DFT results

* aqueous [Sr(HPO4)(H2O)7], square antiprismatic, singlet, ligand bound by 1 phosphoryl O, protonated at phosphoryl O; ligand, in any protonation state: phosphate: ωB97M-V/SMD//B3LYP-D4 with no outer waters IAO partial charge of Sr 1.79 e, net charge on the HPO4 ligand from IAO population analysis -1.67 e, mean IAO charge of the aqua ligands -0.02 e, partial charge on the most positive H atom from intrinsic atomic orbital analysis 0.425 e